Simulation summary

ωB97M-V//ωB97X-D3(BJ) predicts that the gas-phase ion-pair formation e⁻ + MoCp2Cl2 → MoCpCl2⁺ + Cp⁻ + e⁻ (remark: not checked against measurements) has an E$_{th}$ (thermochemical, 0 K) of 8.10 eV.
B2GP-PLYP-D3(BJ)//ωB97X-D3(BJ) predicts that the dissociative (e,2e) reaction of gas-phase CF$_{3}$OCH$_{3}$ leading to neutral CF$_{3}$ and structurally rearranged OCH$_{3}$⁺ (parent molecule: methyl trifluoromethyl ether) (remark: this method's mean absolute error is over its lab check's limit) has an E$_{th}$ (thermochemical, 0 K) of 11.53 eV.
r2SCAN-D4//ωB97X-D3(BJ) predicts that the gas-phase ion-pair formation e⁻ + IrCp(C2Me2) → IrCp⁻ + MeC≡CMe⁺ + e⁻ (C2Me2: 2-butyne) (remark: not checked against measurements) has an E$_{th}$ (thermochemical, 0 K) of 12.25 eV.
B2GP-PLYP-D3(BJ)//ωB97X-D3(BJ) predicts that the gas-phase dissociative electron attachment e⁻ + HfCl4(CO) → HfCl3(CO) + Cl⁻ (remark: not checked against measurements) has an E$_{th}$ (thermochemical, 0 K) of 1.21 eV.
B2GP-PLYP-D3(BJ)//ωB97X-D3(BJ) predicts that the gas-phase dissociative electron attachment e⁻ + SiMe3(SMe) → SiMe2(SMe)⁻ + CH3 (remark: not checked against measurements) has an E$_{th}$ (thermochemical, 0 K) of 2.54 eV.
r2SCAN-D4//ωB97X-D3(BJ) gives the electron-induced heterolysis CrO$_{2}$(OH)$_{2}$ → CrO$_{2}$(OH)⁺ + OH⁻ in the gas phase (remark: not checked against measurements) an E$_{th}$ (thermochemical, 0 K) of 12.17 eV.
PBE0-D3(BJ)//ωB97X-D3(BJ) predicts that gas-phase negative ion formation via e⁻ + SnH$_{3}$(NH$_{2}$) → SnH$_{2}$(NH$_{2}$)⁻ + H (remark: not checked against measurements) has an E$_{th}$ (thermochemical, 0 K) of 1.25 eV.
CCSD(T)//ωB97X-D3(BJ) predicts that dissociative electron ionisation of an isolated SiH$_{2}$Br molecule into SiH$_{2}$⁺, atomic bromine and 2 outgoing electrons (remark: not checked against measurements) has an E$_{th}$ (thermochemical, 0 K) of 12.03 eV.
ωB97M-V//ωB97X-D3(BJ) gives the gas-phase ion-pair dissociation e⁻ + SbH$_{2}$F → SbH$_{2}$⁺ + F⁻ + e⁻ (remark: not checked against measurements) an E$_{th}$ (thermochemical, 0 K) of 9.59 eV.
B2GP-PLYP-D3(BJ)//ωB97X-D3(BJ) gives electron-impact cracking of AlH$_{2}$(OH$_{2}$) gas to AlH$_{2}$⁺ + H$_{2}$O + 2e⁻ (remark: not checked against measurements) an E$_{th}$ (thermochemical, 0 K) of 7.64 eV.
ωB97M-V//ωB97X-D3(BJ) predicts that the gas-phase dissociative ionization e⁻ + InMe2(OiPr) → InMe(OiPr)⁺ + CH3 + 2 e⁻ (remark: not checked against measurements) has an E$_{th}$ (thermochemical, 0 K) of 9.02 eV.
B2GP-PLYP-D3(BJ)//ωB97X-D3(BJ) gives the gas-phase dissociative electron attachment e⁻ + InHEt → InH + C2H5⁻ (remark: not checked against measurements) an E$_{th}$ (thermochemical, 0 K) of 1.21 eV.